Compound  Space group  Case  Theory  Remark  Net magnetic moment [μB/atom]  measured
NbMnTe4  P2/m  -  N12  -  0.56  -
VMoO5  P4/n  -  r2SCAN+D3(BJ)-ATM  -  0.14  -
L12 trinickel aluminide  -  +3.6% biaxial strain in the (110) plane  PBEsol  -  0.18  unstrained Ni3Al (Pm-3m): saturation moment per atom 0.0563 μB (magnetization measurement)
VHf2S2Se4  #5  -  HSE06  -  0.11  -
CaCoSn  P4/nmm  -  PBEsol  -  0.18  -
CoPd3Ni8  #12  -  r2SCAN  -  0.77  -
FePt5  #65  -  r2SCAN+rVV10  -  0.85  -
V3S3SeTe2  #8  on the lattice of Mo3S3SeTe2  r2SCAN+D3(BJ)  -  0.33  -
VFe2Rh  #139  -  LDA  -  0.32  -
Ni2SiO4  Fd-3m  -  HSE06  -  0.57  -
CuNi3  #69  -  r2SCAN+rVV10  -  0.48  -
Mn2SnS4  #65  +0.75% shear strain between [010] and [100]  rev-vdW-DF2+SOC  -  0.00  -
Ir2Ni  #164  -  r2SCAN  -  0.22  -
Co4PtNi  #191  -  LDA  -  1.31  -
MnCr2Se4  P-1  -3% biaxial strain in the (001) plane  HSE06  -  0.00  -
HfZrVNi  P4mm  -  LDA  -  0.00  -
VF2Cl2  #13  at 4.5 GPa  LDA  -  0.20  -
manganese aluminum  #221  -0.8% biaxial strain in the (110) plane  LDA  -  0.89  -
TmBi2O4Br  #123  +1.5% biaxial strain in the (001) plane  LDA  -  0.25  -
YCo2P2  #139  -1.6% biaxial strain in the (100) plane  HSE06  -  0.36  -
Fe8Ga2AlZn  P-1  -  PBEsol  -  1.45  -
V3Cu5  #38  -  PBEsol  doubtful  0.13  -
Mg2Mn2S3Se  #160  -  r2SCAN  not the ground state  1.25  -
CaMgVI6  P312  -1% biaxial strain in the (0001) plane  r2SCAN+D3(BJ)  -  0.33  -
VFeRhPt  #47  +0.5% uniaxial strain along [001]  r2SCAN+rVV10  doubtful  0.42  -
CsFeF6  #166  on the lattice of FrFeF6  B3LYP  -  0.38  -
ZrCr2Mn  #216  on the lattice of TiCr2Mn  PBEsol+SOC  -  0.00  -
TiFe2Co2Au  #44  -  r2SCAN  doubtful  1.21  -
TiVGe  #189  -  LDA  -  0.09  -
FePd2Cu  #123  +1.5% uniaxial strain along [001]  PBEsol+SOC  -  0.88  -
Co2PtNiAl2  #115  -  PBEsol  doubtful  0.27  -
W2V2SSe7  #156  -  rVV10  -  0.15  -